Computed values

| Crystal | Space group | Method | Density of states N(E) averaged over approximately EF ± 0.2 eV [states/eV per atom] | Degree of spin polarisation around EF [%] | Maximum local spin moment [Bohr magnetons] | Magnetocrystalline anisotropy energy (MAE, easy axis positive) [meV per atom] | E_MCA/V (easy axis positive) [MJ/m³] | Orbital contribution to the magnetic moment of the most magnetic element [Bohr magnetons] |
|---|---|---|---|---|---|---|---|---|
| trigonal Co3Os2Ge | P-3m1 | PBEsol | 1.288 | -21.20 | 0.581 | -0.060 | -0.796 | 0.012 |